Computed values

We ran r2SCAN+D3(BJ) on ordered HfS1.2Te0.8 in No. 156 (under biaxial strain of +0.75% in the (0001) plane) and found that its E_strained − E_unstrained is 0.914 meV per atom and its average in-plane stress (σxx + σyy)/2 (tensile > 0) is 0.924 GPa. We ran DFT (r2SCAN) on MoPbF6 in No. 149 and found that its ΔHf is -2.65 eV atom⁻¹.